OH-terminated wz-CoO(0001), 5.7 bridge-bonded OH per nm², a model for cobalt's native oxide, trimethoxy(propyl)silane adsorbed, in-plane cell area 1.40 nm² by r2SCAN+rVV10 (remark: includes a rearrangement of the surface) -> shortest distance from the molecule's Si to the surface's O 1.70 Å, shortest distance from the molecule's O to the surface's Co 2.07 Å, shortest distance from the molecule's O to the surface's H 1.80 Å, elongation of the molecule's most stretched Si-O bond on adsorption 13 %, net Bader charge of the adsorbed molecule 0.04 e
non-crystalline HfO<sub>2</sub> with 6.7 surface OH groups per square nanometer, SiH3Cl adsorbed, in-plane cell area 1.19 nm² by r2SCAN+rVV10 (remark: one patch of a glass that a learned potential made) -> shortest distance from the molecule's Si to the surface's O 1.83 Å, shortest distance from the molecule's Cl to the surface's H 1.96 Å, elongation of the molecule's most stretched Si-Cl bond on adsorption 15 %, net Bader charge of the adsorbed molecule 0.03 e